DFT results

Task: estimate the RPBE result for H transport along the (10-12)/[1-210] symmetric tilt grain boundary in hexagonal close-packed Ru (remark: the same calculation in r2SCAN missed its lab check).
Answer: activation enthalpy of diffusion in the [1-210] direction, including any defect formation enthalpy 0.27 eV, activation enthalpy of diffusion in the [10-1-1] direction, including any defect formation enthalpy 0.71 eV, activation energy in the easiest direction minus the bulk value -0.22 eV and activation energy of the triple product sδD_gb minus that of bulk diffusion (easiest direction) -0.30 eV